{"formula": "HZO", "sg": "Pc, no. 7", "case": "Ta_Hf–Sc_Hf center, polar orthorhombic phase, Hf and Zr in alternate (001) planes, charge 0, atom: Ta with 7 O at 1.94 to 2.21 Å, part of the defect", "xc": "HSE06 ΔSCF on r2SCAN geometries", "remark": "such values missed their lab check, which had only other elements; the frozen core may make Ta's shifts 10 to 20% too large", "ΔE_B(Ta 4f) relative to Ta_Hf (q = +1) [eV]": -0.20}